Computed values

Calculations on the product complex of the gas-phase protolysis Ru(C2H5)Cp(CO)2 + PH3 → Ru(C2H5)(PH2)(CO)2 + CpH (singlet) with r²SCAN-D4//ωB97X-D3(BJ) (remark: not checked against measurements) yield a relative enthalpy ΔH at 298 K (isolated reactants taken as zero) of 72.6 kJ/mol.
Calculations on the reactant-side complex (gas-phase protolysis, In(CH3)(OH)2 + H2O → In(OH)3 + CH4) (S = 0) with PBE0-D3(BJ)//ωB97X-D3(BJ) (remark: not checked against measurements) yield a relative enthalpy ΔH at 298 K (isolated reactants taken as zero) of -59.2 kJ/mol.
Calculations on the reactant complex of the gas-phase oxidative addition MoCp(CO)(NO) + HBr → MoHCpBr(CO)(NO) (S = 0) with PBE0-D3(BJ)//ωB97X-D3(BJ) (ωB97X-V for some structures) (remark: not checked against measurements) yield a relative enthalpy ΔH at 298 K (isolated reactants taken as zero) of -83.5 kJ/mol.
Calculations on the product complex for the gas-phase protonolysis reaction InF3 + PH3 → In(PH2)F2 + HF (S = 0) with r²SCAN-D4//ωB97X-D3(BJ) (remark: not checked against measurements) yield a relative enthalpy ΔH at 298 K (isolated reactants taken as zero) of -98.2 kJ/mol.
Calculations on the reactant-side complex (gas-phase oxidative addition, Pt(CH3)2(CO) + N2H4 → Pt(CH3)2(NH2)2(CO)) (S = 0) with PW6B95-D3(BJ)//ωB97X-D3(BJ) (remark: not checked against measurements) yield a relative enthalpy ΔH at 298 K (isolated reactants taken as zero) of -107.7 kJ/mol.
Calculations on the reactant-side complex (gas-phase protolysis, Ta(OH)3Br2 + H2O → Ta(OH)4Br + HBr) (S = 0) with ωB97M-V//ωB97X-D3(BJ) (remark: not checked against measurements) yield a relative enthalpy ΔH at 298 K (isolated reactants taken as zero) of -68.4 kJ/mol.
With r²SCAN-D4//ωB97X-D3(BJ), we obtain for the reactant complex of the gas-phase reaction Hf(CH3O)(MeCp)2(CH3) + B(OH)(OSiH3)2 → Hf(OB(OSiH3)2)(CH3O)(MeCp)2 + CH4 (singlet; second reactant: a molecular model of boron's hydroxyl; surface modeled: silica) (remark: not checked against measurements) a relative enthalpy ΔH at 298 K (isolated reactants taken as zero) of -61.8 kJ/mol.
With PBE0-D3(BJ)//ωB97X-D3(BJ), we obtain for the reactant-side minimum of the gas-phase protolysis Cu(acetylacetonate)2 + CH3CH(CH3)OH → Cu(CH3CH(CH3)O)(acetylacetonate) + acetylacetone (doublet; Hacac: acetylacetone (enol), acac: acetylacetonate) (remark: not checked against measurements) a relative enthalpy ΔH at 298 K (isolated reactants taken as zero) of -34.2 kJ/mol.
Calculations on the complex of WOF3 with GeH3F produced in the gas-phase abstraction reaction between WOF4 and GeH3 (doublet state) with PW6B95-D3(BJ)//ωB97X-D3(BJ) (remark: not checked against measurements; strong spin-orbit coupling is left out) yield a relative enthalpy ΔH at 298 K (isolated reactants taken as zero) of -79.6 kJ/mol.
Calculations on the product complex of the gas-phase abstraction Ir(acac)(CO)2 + O → Ir(CH3C(O)CHC(CH2)O)(CO)2 + OH (triplet; acac: acetylacetonate) with ωB97M-V//ωB97X-D3(BJ) (remark: not checked against measurements) yield a relative enthalpy ΔH at 298 K (isolated reactants taken as zero) of -139.6 kJ/mol.
Calculations on the reactant complex of the gas-phase reaction Mo((CH3)3CN)2(N(CH3)2)2 + SiH3OH → Mo((CH3)3CN)2(N(CH3)2)(OSiH3) + HN(CH3)2 (singlet; second reactant: a molecular model of a lone silanol, in its smallest model; surface modeled: silica) with PBE0-D3(BJ)//ωB97X-D3(BJ) (remark: not checked against measurements) yield a relative enthalpy ΔH at 298 K (isolated reactants taken as zero) of -39.3 kJ/mol.
With ωB97M-V//ωB97X-D3(BJ), we obtain for the reactant complex of the gas-phase abstraction Ir(MeCp)(chd) + Cl → Ir(cyclo[CH2CHCHCHCHCH])(MeCp) + HCl (doublet; chd: 1,3-cyclohexadiene) (remark: not checked against measurements) a relative enthalpy ΔH at 298 K (isolated reactants taken as zero) of -156.8 kJ/mol.